{"formula": "amorphous phase of InGaZnO4 (270 K/ps quench)", "case": "O atom (bonded to 2 Ga and 1 Zn; to 1 In, 2 Ga and 1 Zn without the defect; 3.44 Å from the defect) at interstitial H (charge -1; as a hydroxyl; nearest metals Ga at 2.5 Å, Zn at 2.6 Å, Zn at 2.7 Å, In at 2.7 Å and Zn at 2.8 Å)", "xc": "HSE06 on r2SCAN geometries", "remark": "such values missed their lab check; a learned potential made the glass; it may ionize in a larger cell; metals trap two of the electrons, and in HSE06 such forms are almost never as stable as charge +1; includes a lasting rearrangement of the glass", "quadrupole coupling C_Q of ¹⁷O [MHz]": 3.47}